Crystal & Space group & Method & Result \\
\hline
orthorhombic magnesium chromate(VI) & Cmcm, No. 63 & r2SCAN & density 3.22 g/cm³; energy above competing phases -82 meV/atom; cohesive energy 5.04 eV/atom \\
rhombohedral MgO2V & R-3m, No. 166 & r2SCAN+U & density 4.61 g/cm³; energy above competing phases -1 meV/atom \\
tetragonal Cu2SnTh2 & P4/mbm, No. 127 & r2SCAN+rVV10 & density 10.51 g/cm³; energy above competing phases 13 meV/atom; cohesive energy 5.27 eV/atom; states at Fermi level 0.76 per eV per atom \\
monoclinic BrNdRu & C2/m, No. 12 & vdW-DF-cx & density 6.56 g/cm³; energy above competing phases 46 meV/atom; states at Fermi level 0.54 per eV per atom \\
cubic Ca3Ge & Pm-3m, No. 221 & r2SCAN & density 2.82 g/cm³; energy above competing phases 172 meV/atom; cohesive energy 2.90 eV/atom; states at Fermi level 0.08 per eV per atom \\
trigonal AlSiTe3 & P-31m, No. 162 & r2SCAN+rVV10 & density 4.99 g/cm³; energy above competing phases -15 meV/atom; cohesive energy 3.54 eV/atom \\
monoclinic AgCa2Zn3 & Cm, No. 8 & r2SCAN & density 5.02 g/cm³; energy above competing phases 1 meV/atom; cohesive energy 2.22 eV/atom; states at Fermi level 0.55 per eV per atom \\
rhombohedral MoO6V3 & R3, No. 146 & r2SCAN+U & density 5.40 g/cm³; energy above competing phases 14 meV/atom \\